* Bi substitutional at the S site of freestanding single-layer 1T-HfS₂: r2SCAN+rVV10 (remark: a further charge may be stable) most stable charge state for E_F at midgap 1 e
* N2 on Se's site in free-standing monolayer 2H-MoSe2: dielectric-dependent range-separated hybrid r2SCAN most stable charge state for E_F at midgap 0.00 e, largest stable q (signed) 1 e, most negative stable charge state -1 e
* CH on P's site in free-standing monolayer phosphorene: dielectric-dependent range-separated hybrid r2SCAN most stable charge state for E_F at midgap 0.00 e, only stable defect charge 0.00 e
* an adatom of Se on free-standing monolayer h-BN: dielectric-dependent range-separated hybrid r2SCAN most stable charge state for E_F at midgap 0.00 e, largest stable q (signed) 1 e, most negative stable charge state -1 e
* an adatom of Te on free-standing monolayer 2H-WS2: r2SCAN+rVV10 most stable charge state for E_F at midgap 0.00 e
* H adatom on a freestanding 1T-phase SnS₂ monolayer: HSE06 most stable charge state for E_F at midgap 1 e, largest stable q (signed) 1 e, most negative stable charge state -1 e
* Sn adatom on a freestanding 1T-phase SnSe₂ monolayer: HSE06 most stable charge state for E_F at midgap 1 e, largest stable q (signed) 2 e, most negative stable charge state 0.00 e
* Sn_Te in free-standing monolayer 2H-MoTe₂: r2SCAN+rVV10 most stable charge state for E_F at midgap 0.00 e